Computed values

When an interstitial tungsten atom (W_i) in α-Al2O3 (space group R-3c) (overall spin moment 1 μB when the defect charge is +1, 0 μB when it is 0) is calculated with HISS (remark: such values missed their lab check), the reorganization energy in charge state +1, from the optimized geometry of charge state 0 is 1.15 eV, the SHR in charge state +1, from the geometry of charge state 0 is 13, the effective phonon frequency ħΩ for charge state +1 in the +1/0 configuration coordinate diagram is 79 meV, the reorganization energy in charge state 0, from the optimized geometry of charge state +1 is 1.13 eV, the SHR in charge state 0, from the geometry of charge state +1 is 13 and the effective phonon frequency ħΩ for charge state 0 in the +1/0 configuration coordinate diagram is 78 meV. We ran r2SCAN on the antimony–bismuth complex (Sb_Si–Bi_Si) in diamond cubic Si (space group Fd-3m) (overall spin moment 0 μB when the defect charge is +2, 1 μB when it is +1) (remark: the pair isn't bound at some charges; depends on the cell's size; such values missed their lab check) and found that its reorganization energy in charge state +2, from the optimized geometry of charge state +1 is 0.02 eV, its SHR in charge state +2, from the geometry of charge state +1 is 1.4, its effective phonon frequency ħΩ for charge state +2 in the +2/+1 configuration coordinate diagram is 17 meV, its reorganization energy in charge state +1, from the optimized geometry of charge state +2 is 0.02 eV, its SHR in charge state +1, from the geometry of charge state +2 is 1.3 and its effective phonon frequency ħΩ for charge state +1 in the +2/+1 configuration coordinate diagram is 15 meV. We ran DD-r²SCAN on titanium-site platinum (Pt_Ti) in tetragonal O3SrTi (space group I4/mcm) (overall spin moment 0 μB when the defect charge is 0, 1 μB when it is -1) (remark: depends on the cell's size; may include a distortion of the host itself; from an extrapolated curve; such values missed their lab check) and found that its reorganization energy in charge state -1, from the optimized geometry of charge state 0 is 1.36 eV and its SHR in charge state -1, from the geometry of charge state 0 is 39. We ran HISS on B on Ga's site next to Li on Ga's site in wurtzite GaN (space group P63mc) (net spin 1 μB at charge +1 and 0 μB at charge 0, in a metastable form at charge 0) (remark: the same atoms are lower as another defect; such values missed their lab check) and found that its reorganization energy in charge state +1, from the optimized geometry of charge state 0 is 1.40 eV, its SHR in charge state +1, from the geometry of charge state 0 is 55, its effective phonon frequency ħΩ for charge state +1 in the +1/0 configuration coordinate diagram is 23 meV, its reorganization energy in charge state 0, from the optimized geometry of charge state +1 is 1.18 eV, its SHR in charge state 0, from the geometry of charge state +1 is 38 and its effective phonon frequency ħΩ for charge state 0 in the +1/0 configuration coordinate diagram is 28 meV. We ran HSE06 on cadmium-site copper (Cu_Cd) in sphalerite-type CdTe (overall spin moment 1 μB when the defect charge is 0, 0 μB when it is -1) (remark: from an extrapolated curve; such values missed their lab check) and found that its reorganization energy in charge state 0, from the optimized geometry of charge state -1 is 0.10 eV and its SHR in charge state 0, from the geometry of charge state -1 is 9.4. When the vacancy–beryllium complex (V_Ga–Be_Ga) in zinc blende AsGa (net magnetization 3 μB (q = -1), 2 μB (q = -2), metastable geometry for q = -1) is calculated with HSE06 (remark: the spin is unsure; the pair isn't bound at some charges; such values missed their lab check), the reorganization energy in charge state -1, from the optimized geometry of charge state -2 is 0.15 eV, the SHR in charge state -1, from the geometry of charge state -2 is 12, the effective phonon frequency ħΩ for charge state -1 in the -1/-2 configuration coordinate diagram is 12 meV, the reorganization energy in charge state -2, from the optimized geometry of charge state -1 is 0.19 eV, the SHR in charge state -2, from the geometry of charge state -1 is 14 and the effective phonon frequency ħΩ for charge state -2 in the -1/-2 configuration coordinate diagram is 13 meV. When Al on Hf's site next to Al on Hf's site in monoclinic HfO2 (space group P21/c) (net spin 1 μB at charge -1 and 0 μB at charge -2, in a metastable form at charge -2) is calculated with DD-r²SCAN (remark: one charge is never the lowest (negative U); such values missed their lab check), the reorganization energy in charge state -1, from the optimized geometry of charge state -2 is 1.29 eV and the reorganization energy in charge state -2, from the optimized geometry of charge state -1 is 2.05 eV. When hafnium-site cobalt (Co_Hf) in hafnon (HfO4Si) (overall spin moment 5 μB when the defect charge is 0, 4 μB when it is -1) is calculated with r2SCAN (remark: from an extrapolated curve; such values missed their lab check), the reorganization energy in charge state 0, from the optimized geometry of charge state -1 is 0.71 eV and the SHR in charge state 0, from the geometry of charge state -1 is 18. When the antimony vacancy (V_Sb) in zinc blende GaSb (overall spin moment 0 μB when the defect charge is +1, 1 μB when it is 0) is calculated with HISS (remark: one charge is never the lowest (negative U); such values missed their lab check), the reorganization energy in charge state +1, from the optimized geometry of charge state 0 is 0.42 eV and the reorganization energy in charge state 0, from the optimized geometry of charge state +1 is 0.28 eV. When Al on Si's site next to a vacancy of N in β-Si3N4 (space group P63/m) (on the N site with 3 Si neighbours at a mean 1.73 Å, net spin 0 μB at charge +2 and 1 μB at charge +1) is calculated with HSE06 (remark: one charge is never the lowest (negative U); such values missed their lab check), the reorganization energy in charge state +2, from the optimized geometry of charge state +1 is 1.84 eV, the SHR in charge state +2, from the geometry of charge state +1 is 62, the effective phonon frequency ħΩ for charge state +2 in the +2/+1 configuration coordinate diagram is 27 meV, the reorganization energy in charge state +1, from the optimized geometry of charge state +2 is 2.23 eV, the SHR in charge state +1, from the geometry of charge state +2 is 59 and the effective phonon frequency ħΩ for charge state +1 in the +2/+1 configuration coordinate diagram is 35 meV. We ran r2SCAN on magnesium-site gold (Au_Mg) in MgO (space group Fm-3m) (overall spin moment 2 μB when the defect charge is +1, 1 μB when it is 0) (remark: the spin is unsure; such values missed their lab check) and found that its reorganization energy in charge state +1, from the optimized geometry of charge state 0 is 1.17 eV, its SHR in charge state +1, from the geometry of charge state 0 is 18, its effective phonon frequency ħΩ for charge state +1 in the +1/0 configuration coordinate diagram is 56 meV, its reorganization energy in charge state 0, from the optimized geometry of charge state +1 is 1.26 eV, its SHR in charge state 0, from the geometry of charge state +1 is 19 and its effective phonon frequency ħΩ for charge state 0 in the +1/0 configuration coordinate diagram is 58 meV. When lanthanum-site cobalt (Co_La) in hexagonal La2O3 (space group P-3m1) (net magnetization 3 μB (q = -1), 2 μB (q = -2), metastable geometry for q = -2) is calculated with HSE06 (remark: it has rearranged away from the named sites; such values missed their lab check), the reorganization energy in charge state -1, from the optimized geometry of charge state -2 is 1.65 eV. We ran DD-r²SCAN on yttrium-site bismuth (Bi_Y) in cubic O3Y2 (space group Ia-3) (Y site, CN = 6 (O), d_avg = 2.28 Å, M = 0 μB (q = 0), 1 μB (q = -1)) (remark: one charge is never the lowest (negative U); such values missed their lab check) and found that its reorganization energy in charge state 0, from the optimized geometry of charge state -1 is 1.43 eV, its SHR in charge state 0, from the geometry of charge state -1 is 58, its effective phonon frequency ħΩ for charge state 0 in the 0/-1 configuration coordinate diagram is 21 meV, its reorganization energy in charge state -1, from the optimized geometry of charge state 0 is 1.19 eV, its SHR in charge state -1, from the geometry of charge state 0 is 53 and its effective phonon frequency ħΩ for charge state -1 in the 0/-1 configuration coordinate diagram is 18 meV. When Tc on Al's site in wurtzite AlN (space group P63mc) (net spin 2 μB at charge +2 and 1 μB at charge +1) is calculated with HISS (remark: such values missed their lab check), the reorganization energy in charge state +2, from the optimized geometry of charge state +1 is 0.76 eV, the SHR in charge state +2, from the geometry of charge state +1 is 14, the effective phonon frequency ħΩ for charge state +2 in the +2/+1 configuration coordinate diagram is 47 meV, the reorganization energy in charge state +1, from the optimized geometry of charge state +2 is 0.76 eV, the SHR in charge state +1, from the geometry of charge state +2 is 14 and the effective phonon frequency ħΩ for charge state +1 in the +2/+1 configuration coordinate diagram is 46 meV. We ran r2SCAN on silicon-site technetium (Tc_Si) in alpha-quartz O2Si (overall spin moment 3 μB when the defect charge is 0, 4 μB when it is -1) (remark: such values missed their lab check) and found that its reorganization energy in charge state 0, from the optimized geometry of charge state -1 is 1.50 eV, its SHR in charge state 0, from the geometry of charge state -1 is 61, its effective phonon frequency ħΩ for charge state 0 in the 0/-1 configuration coordinate diagram is 20 meV, its reorganization energy in charge state -1, from the optimized geometry of charge state 0 is 1.45 eV, its SHR in charge state -1, from the geometry of charge state 0 is 48 and its effective phonon frequency ħΩ for charge state -1 in the 0/-1 configuration coordinate diagram is 25 meV. When the oxygen vacancy (V_O) in zircon-type O4SiZr (overall spin moment 1 μB when the defect charge is +1, 0 μB when it is 0) is calculated with DD-r²SCAN (remark: one charge is never the lowest (negative U); such values missed their lab check), the reorganization energy in charge state +1, from the optimized geometry of charge state 0 is 1.44 eV, the SHR in charge state +1, from the geometry of charge state 0 is 34, the effective phonon frequency ħΩ for charge state +1 in the +1/0 configuration coordinate diagram is 37 meV, the reorganization energy in charge state 0, from the optimized geometry of charge state +1 is 1.41 eV, the SHR in charge state 0, from the geometry of charge state +1 is 31 and the effective phonon frequency ħΩ for charge state 0 in the +1/0 configuration coordinate diagram is 39 meV.